Simulation summary

We ran PET-OMAD-S (machine-learned potential) on Na2PtP2 (space group Cmcm) and found that its lowest Γ-point phonon frequency excluding acoustic modes (imaginary reported as negative) is 26.29 1/cm.
We ran WC on CdSn₄Te₅ (space group No. 139) and found that its DOS near E_F (about ±0.2 eV) is 0.130 states/eV per atom.
We ran r2SCAN+rVV10 on Au₂Pt₃ (space group No. 164) (remark: doubtful: it includes the strain energy of another functional's geometry) and found that its heat of formation is 0.05 eV/atom.
When Nb5Fe (space group P4/mmm) (+1.6% biaxial strain in the (001) plane, other dimensions held) is calculated with MACE-MPA-0 (machine-learned potential), the lowest Γ-point phonon frequency excluding acoustic modes (imaginary reported as negative) is 59.73 1/cm.